Simulation summary

According to r2SCAN+rVV10, tricarbonyl(cycloheptatriene)molybdenum adsorbed on a full inhibitor layer of butylphosphonic acid (bound by BuPO3H2 + OH* → PC4H10O3* + H2O; 3.4 per nm²), less one molecule per cell, on a-SiO₂ slab with 4.1 surface OH per nm² (lateral cell area: 1.45 nm²) (remark: one patch of a glass that a learned potential made; the slab has a lower form) has a shortest distance from the molecule's H to an inhibitor's O of 2.22 Å, a height of the precursor's Mo above the undisturbed layer's top heavy atom of -2.1 Å and a net Bader charge of the adsorbed molecule of 0.00 e.

According to r2SCAN+rVV10, tricarbonyl(trimethylenemethane)ruthenium adsorbed on a full inhibitor layer of butylphosphonic acid (bound by BuPO3H2 + OH* → PC4H10O3* + H2O; 5.4 per nm²), less one molecule per cell, on a-Al₂O₃ slab with 7.2 surface OH per nm² (lateral cell area: 1.11 nm²) (remark: one patch of a glass that a learned potential made; the reference layer relaxed to a lower form; the slab has a lower form) has a shortest distance from the molecule's H to an inhibitor's O of 2.38 Å, a height of the precursor's Ru above the undisturbed layer's top heavy atom of 0.9 Å and a net Bader charge of the adsorbed molecule of 0.00 e.

At the r2SCAN+rVV10 level, tricarbonyl(2,3-dimethylbutadiene)ruthenium adsorbed on a full inhibitor layer of acetylacetone (enol) (bound by Hacac + NH2* → C5H7O2* + NH3; 3.4 per nm²) on a-Si₃N₄ with 4.3 NH₂/nm² and 4.3 NH/nm² (lateral cell area: 1.16 nm²) (remark: one patch of a glass that a learned potential made; the slab has a lower form) shows a shortest distance from the molecule's H to an inhibitor's O of 2.34 Å, a height of the precursor's Ru above the undisturbed layer's top heavy atom of 2.1 Å and a net Bader charge of the adsorbed molecule of 0.00 e.

At the r2SCAN+rVV10 level, tricarbonyl(trimethylenemethane)ruthenium adsorbed on a full inhibitor layer of butylphosphonic acid (bound by BuPO3H2 + OH* → PC4H10O3* + H2O; 3.3 per nm²) on a-HfO₂ slab with 6.7 surface OH per nm² (lateral cell area: 1.19 nm²) (remark: one patch of a glass that a learned potential made) shows a shortest distance from the molecule's H to an inhibitor's O of 2.35 Å, a height of the precursor's Ru above the undisturbed layer's top heavy atom of 1.9 Å and a net Bader charge of the adsorbed molecule of 0.00 e.